DFT results

According to r2SCAN, Zr₂InC MAX phase [P6₃/mmc] has an rms atomic displacement of zirconium per Cartesian direction at 298 K of 0.057 Å, an rms atomic displacement of indium per Cartesian direction at 298 K of 0.092 Å and an rms atomic displacement of carbon per Cartesian direction at 298 K of 0.067 Å.